ordered In<sub>0.5</sub>Ga<sub>0.5</sub>P<sub>0.5</sub>As<sub>0.5</sub> (R3m) was studied in HSE06, where its computed smallest direct gap equals 0.757 eV.

LaPbS2Cl (P21/m) was studied in PBEsol, where its highest zone-centre vibration of the computed cell equals 278.6 cm⁻¹.

2H-YCuO<sub>2</sub> (+1.6% uniaxial strain parallel to [0001]) was studied in r2SCAN, where its static permittivity equals 10.4.

BiAlF6 (R-3) was studied in PBEsol+D3 (remark: doubtful: it relaxed to a cell whose proportions differ from the given one's by over 8%), where its lowest optical phonon at the zone centre (negative if imaginary) equals 106.7 cm⁻¹.